First-principles data

## Al2InCdSc2Ag2 [Cmmm]
r²SCAN results
near-Fermi-level density of states (DOS, window half-width ≈ 0.4 eV): 0.582 states/eV per atom
excess enthalpy over a mechanical mixture of Pmmm AgScInAl and Pmmm AgScCdAl: 2.426 meV/atom